crystal  case  functional  remark  result
clean TiN (100) facet  reaction [C4H12NSi]* + Mo(NMe2)4 → NMe2* + [C4H12NSi]Mo(NMe2)3* (Mo(NMe2)4 = tetrakis(dimethylamido)molybdenum) at a full inhibitor layer of bis(dimethylamino)dimethylsilane (bound by SiMe2(NMe2)2 → SiC4H12N* + C2H6N*; 1.1 per nm²), in-plane cell area 1.78 nm²  rev-vdW-DF2//r²SCAN+rVV10  not checked against measurements; a higher saddle may lie on the way; from a constrained structure, not a true saddle  transition-state level, with the zero of energy at the separated reactants 3.56 eV
HCO on the (110) surface of molybdenum precovered with 5.3 bromine atoms per nm²  slab cell with a surface area of 1.12 nm²  r²SCAN+rVV10//rev-vdW-DF2  the same calculation in rev-vdW-DF2 missed its lab check on clean surfaces; the layer rearranges into a higher form than its reference, and a lower one may exist  formation energy relative to CH4(g), H2O(g) and H2(g) 0.63 eV; change in adsorption energy relative to the clean surface (positive = weaker binding) 0.38 eV
interface between fcc Cu(111) and Pt2Si(112) (space group I4/mmm)  bottom-up sequence, lattice matching 16:4 (surface cells), largest strain 2.4%, in-plane rotation of close-packed rows 10° per successive crystal  PBEsol+SOC + Landauer transport  the same calculation in r2SCAN missed its lab check on sharp joins of pure metals; an idealized interface  resistance–area product (RA) 1.16 fΩ m²; average electron reflection coefficient, incident from the bottom Cu 60.9 %; ⟨R⟩ from the top Pt2Si side 39.8 %; G/A (Landauer) 0.4354 ×10¹⁵ S/m²
low-density a-InGaZnO4 (ρ = 5.24 g/cm³)  O atom (neighbours Ga at 1.85 Å (which has 4 O), Ga at 1.99 Å (5 O), In at 2.23 Å (6 O), In at 2.47 Å (5 O); 3.33 Å from the defect) at an O vacancy (charge +2; the missing O was bonded to 2 Ga and 1 Zn; nearest metals Zn at 2.3 Å, Ga at 2.5 Å, Ga at 2.7 Å, In at 3.3 Å and Ga at 3.8 Å)  LAK ΔSCF on r²SCAN geometries  not checked against measurements; a learned potential made the glass; includes a lasting rearrangement of the glass; without the cell's charged background, about 0.2 eV higher per unit of positive charge  O 1s BE shift vs. mean O BE of the defect-free film 0.02 eV